With v2-sregTM, we obtain for trigonal Ba₃Au₂Zn₂P₄ (P-3m1, No. 164) a density of states N(E) averaged over approximately EF ± 0.4 eV of 0.182 states/eV per atom.